Simulation summary

hybrid DFT (HSE06) predicts that vanadium monosulfide (VS) (P6<sub>3</sub>/mmc) (remark: without scattering by spins) has a κ<sub>L</sub> along a at 300 K (HSE06, BTE) of 24.02 W m-1 K-1, a bb component of the lattice thermal conductivity tensor at 300 K (BTE with HSE06 force constants) of 24.02 W m-1 K-1, a c-axis κ<sub>l</sub> at T = 300 K obtained by solving the BTE at the HSE06 level of 27.15 W m-1 K-1, a κ<sub>L</sub>,avg (300 K, isotopically pure, BTE, HSE06) of 25.20 W m-1 K-1 and a lattice thermal conductivity along the most conductive direction at 300 K from the Boltzmann transport equation with HSE06 of 27.15 W m-1 K-1. hybrid DFT (HSE06) gives TiSn<sub>3</sub>O<sub>8</sub> (Immm) a κ<sub>L</sub> along a at 300 K (HSE06, BTE) of 25.98 W m-1 K-1, a bb component of the lattice thermal conductivity tensor at 300 K (BTE with HSE06 force constants) of 19.59 W m-1 K-1, a c-axis κ<sub>l</sub> at T = 300 K obtained by solving the BTE at the HSE06 level of 17.27 W m-1 K-1, a phonon mean free path at which the normalized cumulative κ<sub>L</sub> reaches 0.5 (BTE with HSE06, T = 300 K) of 52.3 nm, a κ<sub>L</sub>,avg (300 K, isotopically pure, BTE, HSE06) of 21.46 W m-1 K-1 and a Γ<sub>4ph</sub>/Γ<sub>total</sub> of heat-carrying modes (300 K, BTE, HSE06) of 3.9 %. hybrid DFT (HSE06) gives Gd2HfO5 (Cmcm) (remark: without scattering by spins) a κ<sub>L</sub> along a at 300 K (HSE06, BTE) of 10.20 W m-1 K-1, a bb component of the lattice thermal conductivity tensor at 300 K (BTE with HSE06 force constants) of 7.14 W m-1 K-1, a c-axis κ<sub>l</sub> at T = 300 K obtained by solving the BTE at the HSE06 level of 11.83 W m-1 K-1, a κ<sub>L</sub>,avg (300 K, isotopically pure, BTE, HSE06) of 9.77 W m-1 K-1 and a lattice thermal conductivity along the most conductive direction at 300 K from the Boltzmann transport equation with HSE06 of 11.83 W m-1 K-1. hybrid DFT (HSE06) gives AgCuIn2S4 (I-4) a κ<sub>L</sub> along a at 300 K (HSE06, BTE) of 3.12 W m-1 K-1, a bb component of the lattice thermal conductivity tensor at 300 K (BTE with HSE06 force constants) of 3.12 W m-1 K-1, a c-axis κ<sub>l</sub> at T = 300 K obtained by solving the BTE at the HSE06 level of 3.29 W m-1 K-1, a phonon mean free path at which the normalized cumulative κ<sub>L</sub> reaches 0.5 (BTE with HSE06, T = 300 K) of 106.6 nm, a κ<sub>L</sub>,avg (300 K, isotopically pure, BTE, HSE06) of 3.18 W m-1 K-1 and a Γ<sub>4ph</sub>/Γ<sub>total</sub> of heat-carrying modes (300 K, BTE, HSE06) of 29.5 %. hybrid DFT (HSE06) gives LaWB<sub>4</sub> (P6/mmm) (remark: without scattering by electrons; metallic, and in good metals electrons carry most of the heat; the lattice part leaves out scattering by electrons, so may be too high) a κ<sub>L</sub> along a at 300 K (HSE06, BTE) of 45.40 W m-1 K-1, a bb component of the lattice thermal conductivity tensor at 300 K (BTE with HSE06 force constants) of 45.40 W m-1 K-1, a c-axis κ<sub>l</sub> at T = 300 K obtained by solving the BTE at the HSE06 level of 12.24 W m-1 K-1, a κ<sub>L</sub>,avg (300 K, isotopically pure, BTE, HSE06) of 38.58 W m-1 K-1 and a lattice thermal conductivity along the most conductive direction at 300 K from the Boltzmann transport equation with HSE06 of 45.40 W m-1 K-1. hybrid DFT (HSE06) gives stannite Cu2HgGeS4 (I-42m) a κ<sub>L</sub> along a at 300 K (HSE06, BTE) of 2.37 W m-1 K-1, a bb component of the lattice thermal conductivity tensor at 300 K (BTE with HSE06 force constants) of 2.37 W m-1 K-1, a c-axis κ<sub>l</sub> at T = 300 K obtained by solving the BTE at the HSE06 level of 1.50 W m-1 K-1, a phonon mean free path at which the normalized cumulative κ<sub>L</sub> reaches 0.5 (BTE with HSE06, T = 300 K) of 84.9 nm, a κ<sub>L</sub>,avg (300 K, isotopically pure, BTE, HSE06) of 2.10 W m-1 K-1 and a Γ<sub>4ph</sub>/Γ<sub>total</sub> of heat-carrying modes (300 K, BTE, HSE06) of 28.2 %. hybrid DFT (HSE06) predicts that CaRuO4 (Pbcn) (remark: without scattering by spins) has a κ<sub>L</sub> along a at 300 K (HSE06, BTE) of 2.63 W m-1 K-1, a bb component of the lattice thermal conductivity tensor at 300 K (BTE with HSE06 force constants) of 1.92 W m-1 K-1, a c-axis κ<sub>l</sub> at T = 300 K obtained by solving the BTE at the HSE06 level of 3.59 W m-1 K-1, a κ<sub>L</sub>,avg (300 K, isotopically pure, BTE, HSE06) of 2.73 W m-1 K-1 and a lattice thermal conductivity along the most conductive direction at 300 K from the Boltzmann transport equation with HSE06 of 3.59 W m-1 K-1. hybrid DFT (HSE06) gives KYHf<sub>3</sub>CN<sub>4</sub> (R3m) a κ<sub>L</sub> along a at 300 K (HSE06, BTE) of 17.03 W m-1 K-1, a bb component of the lattice thermal conductivity tensor at 300 K (BTE with HSE06 force constants) of 17.03 W m-1 K-1, a c-axis κ<sub>l</sub> at T = 300 K obtained by solving the BTE at the HSE06 level of 2.91 W m-1 K-1, a phonon mean free path at which the normalized cumulative κ<sub>L</sub> reaches 0.5 (BTE with HSE06, T = 300 K) of 21.9 nm, a κ<sub>L</sub>,avg (300 K, isotopically pure, BTE, HSE06) of 12.56 W m-1 K-1 and a Γ<sub>4ph</sub>/Γ<sub>total</sub> of heat-carrying modes (300 K, BTE, HSE06) of 8.7 %. hybrid DFT (HSE06) gives Ba<sub>3</sub>Cu<sub>2</sub>O<sub>5</sub> (Immm) (remark: without scattering by spins) a κ<sub>L</sub> along a at 300 K (HSE06, BTE) of 4.33 W m-1 K-1, a bb component of the lattice thermal conductivity tensor at 300 K (BTE with HSE06 force constants) of 5.32 W m-1 K-1, a c-axis κ<sub>l</sub> at T = 300 K obtained by solving the BTE at the HSE06 level of 3.74 W m-1 K-1, a κ<sub>L</sub>,avg (300 K, isotopically pure, BTE, HSE06) of 4.48 W m-1 K-1 and a lattice thermal conductivity along the most conductive direction at 300 K from the Boltzmann transport equation with HSE06 of 5.32 W m-1 K-1. hybrid DFT (HSE06) predicts that WTe<sub>7</sub>O<sub>24</sub> (R-3) has a κ<sub>L</sub> along a at 300 K (HSE06, BTE) of 27.80 W m-1 K-1, a bb component of the lattice thermal conductivity tensor at 300 K (BTE with HSE06 force constants) of 27.80 W m-1 K-1, a c-axis κ<sub>l</sub> at T = 300 K obtained by solving the BTE at the HSE06 level of 40.23 W m-1 K-1, a phonon mean free path at which the normalized cumulative κ<sub>L</sub> reaches 0.5 (BTE with HSE06, T = 300 K) of 82.6 nm, a κ<sub>L</sub>,avg (300 K, isotopically pure, BTE, HSE06) of 32.60 W m-1 K-1 and a Γ<sub>4ph</sub>/Γ<sub>total</sub> of heat-carrying modes (300 K, BTE, HSE06) of 2.0 %. hybrid DFT (HSE06) predicts that Cu<sub>2</sub>MgIn<sub>2</sub>S<sub>5</sub> (Cm) has a κ<sub>L</sub> along a at 300 K (HSE06, BTE) of 5.01 W m-1 K-1, a bb component of the lattice thermal conductivity tensor at 300 K (BTE with HSE06 force constants) of 6.09 W m-1 K-1, a c-axis κ<sub>l</sub> at T = 300 K obtained by solving the BTE at the HSE06 level of 5.22 W m-1 K-1, a phonon mean free path at which the normalized cumulative κ<sub>L</sub> reaches 0.5 (BTE with HSE06, T = 300 K) of 156.0 nm, a κ<sub>L</sub>,avg (300 K, isotopically pure, BTE, HSE06) of 5.42 W m-1 K-1 and a Γ<sub>4ph</sub>/Γ<sub>total</sub> of heat-carrying modes (300 K, BTE, HSE06) of 16.8 %. hybrid DFT (HSE06) predicts that Cs<sub>3</sub>KHf<sub>2</sub>O<sub>6</sub> (P2<sub>1</sub>/m) has a κ<sub>L</sub> along a at 300 K (HSE06, BTE) of 0.47 W m-1 K-1, a bb component of the lattice thermal conductivity tensor at 300 K (BTE with HSE06 force constants) of 1.44 W m-1 K-1, a c-axis κ<sub>l</sub> at T = 300 K obtained by solving the BTE at the HSE06 level of 0.43 W m-1 K-1, a phonon mean free path at which the normalized cumulative κ<sub>L</sub> reaches 0.5 (BTE with HSE06, T = 300 K) of 1.5 nm, a κ<sub>L</sub>,avg (300 K, isotopically pure, BTE, HSE06) of 0.79 W m-1 K-1 and a Γ<sub>4ph</sub>/Γ<sub>total</sub> of heat-carrying modes (300 K, BTE, HSE06) of 24.0 %.